DFT results

orthorhombic W5Sn [Cmmm, orthorhombic] by DFT-r2SCAN => volume 16.6 Å3/atom